DFT results

Task: estimate the r2SCAN result for orthorhombic RuRb2As2 [Ibam, #72].
Answer: maximum on-site magnetic moment 0.52 μ_B, saturation magnetization 0.00 T, magnitude of the spin polarization at the Fermi level 0.00 % and lowest energy among non-FM spin configurations, referenced to FM -14 meV per magnetic atom

Task: estimate the HSE06 result for rhombohedral In5Tl6AuRb2Cs6 [R-3c, #167].
Answer: calculated E_gap 0.9 eV

Q: What does r2SCAN+rVV10 give for In2O2F [Ibca]?
A: The calculated E_gap is 0.0 eV.

Task: estimate the r2SCAN result for rhombohedral MgSiB2O6 [R-3, #148].
Answer: mass density 3.45 g/cm^3, formation energy ΔE_cp relative to the most competing phases 61 meV per atom and cohesive energy 6.36 eV per atom

Q: What does r2SCAN give for Ti3Nb2C3N2 [R3m]?
A: The B_0 is 293 GPa.

Q: What does r2SCAN give for tetragonal Nb13ScN [P4/mmm, #123]?
A: The shear modulus G is 23 GPa and the elastic modulus is 67 GPa.

Task: estimate the r2SCAN result for the (20-1) surface of ZnHf2Zr3Ta2O16 [P21].
Answer: E_surf 1.4 J/m²

Task: estimate the r2SCAN+rVV10 result for monoclinic ZrTeSe2 [P21/m, #11].
Answer: mean atomic volume 30 Å^3/atom